{"formula": "Ta3AlB8", "sg": "P6/mmm", "xc": "r²SCAN", "E_form [eV atom⁻¹]": -0.49}
{"formula": "(110)-oriented Sr2IrTaO6 surface", "sg": "C2/m", "xc": "r²SCAN", "E_surf [J m⁻²]": 1.60}
{"formula": "(010)-oriented Zr2ZnN surface", "sg": "Cmcm", "xc": "r²SCAN", "E_surf [J m⁻²]": 1.66}
{"formula": "CuHgInTe3", "sg": "C222", "xc": "r2SCAN+rVV10", "density [g/cc]": 6.72, "energy above the convex hull of competing phases [meV atom⁻¹]": 2, "cohesive energy E_c [eV atom⁻¹]": 2.78}